DFT results

Formula & Space group & Method & Remark & Result \\
\hline
langasite-type SnGa$_{5}$La$_{3}$O$_{14}$ & - & HSE06+BSE & - & RI at 589 nm (incl. excitons) 1.984 \\
Pd$_{3}$Fe$_{5}$Mn$_{2}$ & P2/m, No. 10 & TM & doubtful & total magnetic moment per atom 0.94 μ_B/atom \\